Calculated properties

Crystal	Symmetry	Method	Result
Al3Mn4V2C3	#15	DFT (r2SCAN)	cell volume per atom 11.6 A^3/atom
La3Mg2Au3Sn	Amm2	DFT (r2SCAN)	average QTAIM charge of La 1.45 e; average QTAIM charge of Mg 1.40 e; average QTAIM charge of Au -2.12 e; average QTAIM charge of Sn -0.78 e
Pd5SbSe	#123	DFT (r2SCAN)	ρλ product along the least favorable axis 15.6 ×10⁻¹⁶ Ω m²
SrCuGe	Imm2	DFT (r2SCAN)	unscreened free-carrier plasma energy ħω_p 2.99 eV; minimum Drude plasma frequency over polarization directions 2.57 eV; first (lowest) plasmon energy 12.93 eV; αs (opaque sample) 54 %; luminous transmittance T_lum for a 10 nm thin film 25 %; hyperbolic window width 0.00 eV
Ta2HfB6	#191	DFT (r2SCAN)	number of electrons in occupied 5d states per Hf atom 3.1; centre of gravity of the occupied Hf 5d states with respect to the Fermi energy -5.15 eV; number of electrons in occupied 5d states per Ta atom 3.9; centre of gravity of the occupied Ta 5d states with respect to the Fermi energy -4.83 eV; number of electrons in occupied 2p states per B atom 2.5; centre of gravity of the occupied B 2p states with respect to the Fermi energy -6.47 eV
BaMgAg2	R-3m	DFT (r2SCAN)	real part of the dielectric function at 633 nm -9.8; imaginary part of the dielectric function at 633 nm 6.9
Bi3SbO7	#20	r2SCAN shifted to the HSE06 gap	direct absorption edge (α = 1 μm⁻¹) 3.52 eV; calculated absorption onset relative to the band gap 0.43 eV; direct absorption edge (α = 10 μm⁻¹) 3.99 eV; absorption coefficient at 589 nm from direct transitions 0.00 per μm; ideal solar cell efficiency for a 0.5 μm thick absorber with direct absorption only 1.1 %
RuNi2Li3O6	#12	r2SCAN+U	main component Vzz of the EFG tensor at Ni 0.59 ×10²¹ V/m²; asymmetry parameter η of the Ni EFG tensor 0.49; absolute value of eQV_zz/h at the nickel nucleus 2.31 MHz; highest NQR transition frequency for Ni 1.20 MHz; main component Vzz of the EFG tensor at Ru -1.53 ×10²¹ V/m²; asymmetry parameter η of the Ru EFG tensor 0.62